Simulation summary

| formula | system | method | remark | result |
|---|---|---|---|---|
| heavily doped GaAs (F-43m) with 3.12% substitution of Ga by Mn ([Mn] = 6.9×10²⁰ cm⁻³) | ordered neutral dopants, r2SCAN lattice parameters of the pristine host, site symmetry -43m, spin-orbit coupling neglected | r2SCAN meta-GGA | not checked against measurements | Fermi level below the valence band edge (undoped host with as many holes in rigid bands) 0.225 eV; density of states at the Fermi level (undoped host with as many holes in rigid bands) 4.7e+21 per eV per cm³ |
| heavily doped SiGe (F-43m) with 1.56% substitution of Si by Tl ([Tl] = 3.7×10²⁰ cm⁻³) | ordered-alloy model without spin-orbit coupling, periodic arrangement of neutral dopant atoms, undoped bulk r2SCAN cell dimensions | LAK on r2SCAN geometries | not checked against measurements | Fermi level below the valence band edge (undoped host with as many holes in rigid bands) 0.187 eV; density of states at the Fermi level (undoped host with as many holes in rigid bands) 3.1e+21 per eV per cm³ |
| Si (Fd-3m) doped with 1.56 at.% substitutional Be (7.7×10²⁰ cm⁻³) | periodic dopants in charge state q = 0, undoped lattice parameters from r2SCAN, w/o SOC | LAK on r2SCAN geometries | not checked against measurements | Fermi level below the valence band edge (undoped host with as many holes in rigid bands) 0.392 eV; density of states at the Fermi level (undoped host with as many holes in rigid bands) 6.4e+21 per eV per cm³ |
| ZnTe (F-43m) with Li on 6.25% of the Zn sites (1.1×10²¹ cm⁻³) | periodic array of neutral dopants, at the undoped r2SCAN+rVV10 lattice, no spin-orbit coupling | TASK on r2SCAN geometries | not checked against measurements | Fermi level below the valence band edge (undoped host with as many holes in jellium) 0.257 eV |
| ZnSe (F-43m) with Li on 3.12% of the Zn sites (6.9×10²⁰ cm⁻³) | periodic array of neutral dopants, at the undoped r2SCAN lattice, no spin-orbit coupling | LAK on r2SCAN geometries | not checked against measurements | Fermi level below the valence band edge (undoped host with as many holes in jellium) 0.140 eV |
| P-4m2 GaAlAs2 with 6.8×10²⁰ Be atoms/cm³ occupying 6.25% of the Ga positions | ordered-alloy model without spin-orbit coupling, periodic arrangement of neutral dopant atoms, undoped bulk r2SCAN cell dimensions | r2SCAN meta-GGA | not checked against measurements | Fermi level below the valence band edge (undoped host with as many holes in jellium) 0.185 eV |
| GaSb (F-43m) with Si on 1.56% of the Sb sites (2.7×10²⁰ cm⁻³) | periodic array of neutral dopants, at the undoped r2SCAN+rVV10 lattice, no spin-orbit coupling | TASK on r2SCAN geometries | not checked against measurements | Fermi level below the valence band edge (undoped host with as many holes in jellium) 0.175 eV |
| heavily doped CdTe (F-43m) with 1.56% substitution of Te by As ([As] = 2.3×10²⁰ cm⁻³) | periodically repeated neutral impurity, at the pure host's r2SCAN+rVV10 lattice constants, SOC not included | r2SCAN meta-GGA | not checked against measurements | Fermi level below the valence band edge (undoped host with as many holes in rigid bands) 0.081 eV; density of states at the Fermi level (undoped host with as many holes in rigid bands) 4.3e+21 per eV per cm³ |
| P-4m2 InAlP2 with 6.8×10²⁰ Zn atoms/cm³ occupying 6.25% of the In positions | ordered-alloy model without spin-orbit coupling, periodic arrangement of neutral dopant atoms, undoped bulk r2SCAN cell dimensions | TASK on r2SCAN geometries | not checked against measurements | Fermi level below the valence band edge (undoped host with as many holes in jellium) 0.218 eV |
| heavily doped AlP (F-43m) with 1.56% substitution of P by C ([C] = 3.8×10²⁰ cm⁻³) | periodic dopants in charge state q = 0, undoped lattice parameters from r2SCAN, w/o SOC | TASK on r2SCAN geometries | not checked against measurements | Fermi level below the valence band edge 0.078 eV; Fermi level below the conduction band edge 2.559 eV |
| hexagonal 2H-WSe2 (P63/mmc) with Se sites 1% occupied by Sb (3.2×10²⁰ dopants/cm³) | layered bulk, periodic dopants (q = 0), undoped r2SCAN+rVV10 cell, w/o SOC | LAK on r2SCAN+rVV10 geometries | not checked against measurements; the sampled k-points may miss some valleys | Fermi level below the valence band edge (undoped host with as many holes in jellium) 0.207 eV |